{"compound": "hydroxylated hexagonal La2O3(0001), with 10.0 OH per nm²", "system": "O atom (in C2H6AlO; bonded to H and Al, and to La of the surface; accepting 2 H bonds from O) of the adsorbed product of the step O-AlEt2* + H2O → O-AlEt(OH)* + C2H6 (earlier: AlEt3 monomer binds at O-H and loses Et as C2H6), coverage 0.83 per nm²", "method": "PBEsol ΔSCF on r2SCAN+rVV10 geometries", "remark": "its lab check passed, but had no case like this; one of several forms of this termination; the surface is metastable, as it has a lower form; the substrate's O line converged slowly; the product may have lower forms; a little less sure, as it converged slowly", "O 1s BE shift from the substrate signal [eV]": 3.58}
{"compound": "Ru(0001) surface with a 1/4 ML p(2×2) oxygen adlayer in hcp hollow sites", "system": "O atom (bonded to C and Hf; one of 2 alike) of intact adsorbed Hf(OtBu)4, adsorbed at a surface density of 0.57 × 10¹⁴ per cm²", "method": "r2SCAN ΔSCF on r2SCAN+rVV10 geometries", "remark": "not checked against measurements; a bond of the surface opens", "core-level O 1s binding-energy shift (relative to O bonded to C and Hf in gaseous Hf(OtBu)4, after adding the adsorbate-free surface's work function) [eV]": -0.54, "initial-state part of the O 1s shift (relative to O bonded to C and Hf in gaseous Hf(OtBu)4, after adding the adsorbate-free surface's work function) [eV]": 1.08, "final-state (screening) part of the O 1s shift (relative to O bonded to C and Hf in gaseous Hf(OtBu)4, after adding the adsorbate-free surface's work function) [eV]": -1.62}
{"compound": "amorphous In-Ga-Zn oxide (In:Ga:Zn = 3:2:1)", "system": "O atom (neighbours In at 2.06 Å (which has 6 O), In at 2.06 Å (6 O), In at 2.13 Å (6 O); 3.76 Å from the defect) at interstitial H (charge -1; as H on metal; nearest metals Ga at 1.5 Å, In at 2.3 Å, Ga at 3.4 Å, Ga at 3.7 Å and Zn at 3.8 Å)", "method": "LAK ΔSCF on r2SCAN geometries", "remark": "not checked against measurements; a learned potential made the glass; usually not the lowest form at this charge; includes a lasting rearrangement of the glass; without the cell's charged background, about 0.2 eV higher per unit of positive charge", "core-electron binding energy shift ΔCEBE of O 1s from the O mean in the defect-free film [eV]": -0.88}
{"compound": "a-Al2O3 on a-InGa3Zn2O8", "system": "O atom (bonded to 2 Al at 1.80 to 1.88 Å, 1 Ga at 1.86 Å and 1 Zn at 1.99 Å; 4.6 Å from the defect's centre; 0.1 Å into the amorphous Al2O3 from the interface) at an O vacancy (charge +2; 0.2 Å into the amorphous InGa3Zn2O8 from the interface) in a stack", "method": "PBEsol ΔSCF on HSE06 geometries", "remark": "atoms' shifts narrowly missed their lab check; one small model of the interface; includes a wider rearrangement of the stack", "ΔBE(O 1s) vs. the interior mean of defect-free amorphous Al2O3 [eV]": 0.79, "oxygen 1s chemical shift excluding final-state screening, referred to the average photoemission line inside the amorphous Al2O3 film without the defect [eV]": 1.19, "final-state contribution to the O 1s core-level shift relative to the mean line inside defect-free amorphous Al2O3 [eV]": -0.40}
{"compound": "amorphous indium gallium oxide with an atomic In:Ga ratio of 2:1", "system": "O atom (neighbours Ga at 2.10 Å (which has 5 O), In at 2.13 Å (6 O), In at 2.15 Å (6 O), In at 2.22 Å (6 O)), non-defective cell, melt-quench realization 5", "method": "r2SCAN ΔSCF", "remark": "not checked against measurements; a learned potential made the glass", "core-electron binding energy shift ΔCEBE of O 1s from the O mean in the defect-free film [eV]": -0.28}
{"compound": "c-indium oxide", "system": "gallium-silicon pair (Ga_In–Si_In), charge +1, on the In site with 6 O at 2.13 to 2.23 Å, atom: O with 1 Si at 1.69 Å and 3 In at 2.37 to 2.50 Å, 1.7 Å from the defect", "method": "HSE06 ΔSCF on r2SCAN geometries", "remark": "such values missed their lab check", "O 1s core-level shift relative to the perfect crystal [eV]": 0.80}
{"compound": "a-ZrO2 on a-Al2O3", "system": "O atom (bonded to 3 Al at 1.73 to 1.83 Å; 4.3 Å from the defect's centre; 3.1 Å into the amorphous Al2O3 from the interface) at an O vacancy (charge 0; 0.5 Å into the amorphous Al2O3 from the interface) in a stack", "method": "PBEsol ΔSCF on HSE06 geometries", "remark": "atoms' shifts narrowly missed their lab check; one small model of the interface", "O 1s CLS vs. the same atom with the defect absent [eV]": 0.01, "initial-state O 1s binding energy shift relative to the same atom in the defect-free structure [eV]": 0.03, "final-state relaxation contribution to the O 1s BE shift vs. the same atom with no defect [eV]": -0.02}
{"compound": "amorphous gallium zinc oxide with an atomic Ga:Zn ratio of 1:5", "system": "hydroxyl's O at an O vacancy holding two H (charge +2)", "method": "HSE06 ΔSCF on r2SCAN geometries", "remark": "a learned potential made the glass; without the cell's charged background, about 0.2 eV higher per unit of positive charge; some sites include a lasting rearrangement of the glass", "mean O 1s core-level binding-energy shift over 7 sites (relative to the O mean in the defect-free film) [eV]": 1.69, "ΔBE(O 1s) relative to the O mean in the defect-free film (min of 7 sites) [eV]": 1.12, "O 1s binding energy minus its mean over O atoms in the defect-free film, highest of 7 sites [eV]": 2.19}
{"compound": "ordered Hf0.5Zr0.5O2", "space_group": "Pc", "system": "lanthanum-vacancy pair (La_Hf–Va_O), polar orthorhombic phase, Hf and Zr in alternate (001) planes, charge -1, on the O site with 2 Hf at 2.04 to 2.13 Å and 1 Zr at 2.17 Å, atom: O with 2 Zr at 2.10 to 2.24 Å, 1 Hf at 2.15 Å and 1 La at 2.47 Å, 2.5 Å from the defect", "method": "HSE06 ΔSCF on r2SCAN geometries", "remark": "such values missed their lab check", "ΔEB(O 1s) relative to the same site in the perfect lattice [eV]": -0.55, "O 1s core-level binding energy shift relative to the average over O sites in the perfect crystal [eV]": -0.31}
{"compound": "amorphous gallium zinc oxide with an atomic Ga:Zn ratio of 2:1", "system": "O atom (neighbours Ga at 1.81 Å (which has 4 O), Ga at 1.87 Å (4 O), Ga at 1.92 Å (5 O)), non-defective cell, melt-quench realization 7", "method": "LAK ΔSCF on r2SCAN geometries", "remark": "not checked against measurements; a learned potential made the glass", "core-electron binding energy shift ΔCEBE of O 1s from the O mean in the defect-free film [eV]": -0.08}
{"compound": "amorphous In-Ga-Zn oxide (In:Ga:Zn = 2:1:3)", "system": "random atom, defect-free", "method": "r2SCAN ΔSCF", "remark": "not checked against measurements; a learned potential made the glass", "avg. ΔBE(O 1s) (5 sites bonded to 2 In + 1 Ga + 1 Zn, vs. mean O BE of the defect-free film) [eV]": 0.09, "mean O 1s binding-energy shift of the 8 sites coordinated by 2 In and 2 Zn, referenced to the mean for O in the defect-free film [eV]": -0.07, "mean O 1s binding-energy shift of the 6 sites coordinated by 3 In and 1 Zn, referenced to the mean for O in the defect-free film [eV]": -0.15, "avg. ΔBE(O 1s) (4 sites bonded to 1 In + 1 Ga + 1 Zn, vs. mean O BE of the defect-free film) [eV]": 0.06, "avg. ΔBE(O 1s) (11 sites bonded to 1 In + 1 Ga + 2 Zn, vs. mean O BE of the defect-free film) [eV]": 0.21, "mean O 1s binding-energy shift of the 4 sites coordinated by 1 In and 3 Zn, referenced to the mean for O in the defect-free film [eV]": -0.28}
{"compound": "amorphous indium gallium oxide with an atomic In:Ga ratio of 1:5", "system": "O atom (neighbours Ga at 1.86 Å (which has 4 O), Ga at 1.90 Å (4 O), Ga at 1.92 Å (4 O); 3.82 Å from the defect) at an O vacancy (charge +2; the missing O was bonded to 1 In and 2 Ga; nearest metals In at 1.9 Å, Ga at 2.0 Å, Ga at 2.6 Å, Ga at 2.7 Å and In at 3.3 Å)", "method": "r2SCAN ΔSCF", "remark": "not checked against measurements; a learned potential made the glass; includes a lasting rearrangement of the glass; without the cell's charged background, about 0.2 eV higher per unit of positive charge", "core-electron binding energy shift ΔCEBE of O 1s from the O mean in the defect-free film [eV]": 0.91}